{"formula": "orthorhombic Al2GaNiPd2Hf3", "sg": "Amm2", "xc": "r2SCAN+rVV10", "density of states within about 0.2 eV of the Fermi level [states/eV per atom]": 0.287}
{"formula": "monoclinic Zr2Sc2N3", "sg": "C2/m", "case": "(001) surface plane, slab thickness = 5.4 Å", "xc": "r2SCAN+SOC", "density of states within about 0.2 eV of the Fermi level [states/eV per atom]": 0.787}
{"formula": "trigonal RuNb2", "sg": "P-3m1", "case": "(10-10) surface plane, slab thickness = 15.6 Å", "xc": "MS1", "density of states within about 0.2 eV of the Fermi level [states/eV per atom]": 0.661}
{"formula": "TiMoAl2", "sg": "Imm2", "case": "(010) surface, 10.5 Å film", "xc": "PBEsol", "density of states within about 0.2 eV of the Fermi level [states/eV per atom]": 0.688}
{"formula": "orthorhombic CoHfSi2", "sg": "Cmcm", "xc": "PBEsol", "density of states within about 0.2 eV of the Fermi level [states/eV per atom]": 0.399, "shear modulus (Hill average) [GPa]": 61.44, "Young's modulus (Hill average) [GPa]": 165.4, "Poisson's ratio (Hill average)": 0.346, "longitudinal speed of sound in a polycrystal [km/s]": 5.501, "transverse speed of sound in a polycrystal [km/s]": 2.666}
{"formula": "CoGe2", "sg": "C2/m", "xc": "LDA", "density of states within about 0.2 eV of the Fermi level [states/eV per atom]": 0.500}
{"formula": "hexagonal Ga3Pt2Sc3", "sg": "P-62m", "xc": "r²SCAN", "density of states within about 0.2 eV of the Fermi level [states/eV per atom]": 0.528}
{"formula": "LaCa4Se5", "case": "slab cut parallel to the (001) plane, ~15 Å thick ({100} of the parent cubic lattice), outermost Ca replaced by Zn", "xc": "HSE06", "density of states within about 0.2 eV of the Fermi level [states/eV per atom]": 0.117}
{"formula": "tetragonal Co4LaCaP4", "sg": "P4/mmm", "xc": "rMS-RPBEl", "density of states within about 0.2 eV of the Fermi level [states/eV per atom]": 0.513, "spin polarisation near the Fermi level [%]": 18.63, "largest spin moment on one atom [μB]": 0.666}
{"formula": "monoclinic Zn2Ag8Sc", "sg": "C2/m", "case": "(110) surface plane, slab thickness = 11.9 Å", "xc": "r²SCAN", "density of states within about 0.2 eV of the Fermi level [states/eV per atom]": 0.406}
{"formula": "tetragonal CoRh2Cr", "sg": "I4/mmm", "xc": "HSE06", "density of states within about 0.2 eV of the Fermi level [states/eV per atom]": 0.500, "spin polarisation near the Fermi level [%]": 2.83, "largest spin moment on one atom [μB]": 3.248}
{"formula": "cubic ZnBa", "sg": "Pm-3m", "case": "(110) surface plane, slab thickness = 11.3 Å", "xc": "r²SCAN", "density of states within about 0.2 eV of the Fermi level [states/eV per atom]": 0.878}
{"formula": "orthorhombic In4ZnBa", "sg": "Cmcm", "case": "(110) surface plane, slab thickness = 9.0 Å", "xc": "LDA", "remark": "doubtful", "density of states within about 0.2 eV of the Fermi level [states/eV per atom]": 0.403}
{"formula": "BaNiRuGe2", "sg": "I-4m2", "xc": "r²SCAN", "density of states within about 0.2 eV of the Fermi level [states/eV per atom]": 0.305}
{"formula": "tetragonal Sn2CuPdLa", "sg": "P4/nmm", "case": "(100) surface plane, slab thickness = 9.0 Å", "xc": "HISS", "density of states within about 0.2 eV of the Fermi level [states/eV per atom]": 0.495}
{"formula": "Pd2PtGe2", "sg": "Cmc21", "xc": "HSE06", "density of states within about 0.2 eV of the Fermi level [states/eV per atom]": 0.261}
{"formula": "orthorhombic HfSbTe", "sg": "Immm", "case": "(100) surface plane, slab thickness = 5.8 Å", "xc": "r2SCAN+rVV10", "remark": "doubtful", "density of states within about 0.2 eV of the Fermi level [states/eV per atom]": 0.372}
{"formula": "cubic CoMn2Sb", "sg": "F-43m", "xc": "SCAN+rVV10", "density of states within about 0.2 eV of the Fermi level [states/eV per atom]": 0.518, "mean Fermi velocity [10⁵ m/s]": 1.322, "spin polarisation near the Fermi level [%]": 97.83, "largest spin moment on one atom [μB]": 3.313}
{"formula": "orthorhombic Ir5Ta", "sg": "Cmmm", "xc": "r2SCAN+SOC", "density of states within about 0.2 eV of the Fermi level [states/eV per atom]": 0.552}
{"formula": "tetragonal SnPtRuSc", "sg": "I-4m2", "case": "(100) surface plane, slab thickness = 10.7 Å", "xc": "HSE06", "density of states within about 0.2 eV of the Fermi level [states/eV per atom]": 0.352}
{"formula": "monoclinic Sn2TaS4Se2", "sg": "C2/m", "case": "two-dimensional structure, 2 layers thick", "xc": "r2SCAN+D3(BJ)-ATM", "density of states within about 0.2 eV of the Fermi level [states/eV per atom]": 0.189}
{"formula": "BaRhIrSn2", "sg": "I-4m2", "case": "(100) surface, 8.9 Å film", "xc": "HSE06", "density of states within about 0.2 eV of the Fermi level [states/eV per atom]": 0.365}
{"formula": "monoclinic Cu2NiTi", "sg": "P21/m", "case": "(010) surface plane, slab thickness = 7.5 Å", "xc": "r2SCAN+rVV10", "density of states within about 0.2 eV of the Fermi level [states/eV per atom]": 0.692}
{"formula": "WTi2B2", "case": "slab cut parallel to the (100) plane, thickness t ≈ 9 Å (ordered-cell indices), Sc substitution at the outermost Ti sites", "xc": "HSE06", "density of states within about 0.2 eV of the Fermi level [states/eV per atom]": 0.423}